VLaNaO4 (space group P4/nmm)
functional: r2SCAN
remark: not the ground state
ΔHf: -2.94 eV/atom

BaZn2P2 (space group I4/mmm)
functional: HSE06
calculated band gap Eg: 0.57 eV

Ti2Hf2CN (space group Pm)
functional: r2SCAN
ΔHf: -1.06 eV/atom

PtMo (space group P2_1/m)
functional: PBEsol+DMFT
long-time d-shell moment in the paramagnet (maximum over sites): 0.100 μ_B
instantaneous d-shell moment (maximum over sites): 1.780 μ_B
effective mass enhancement: 1.091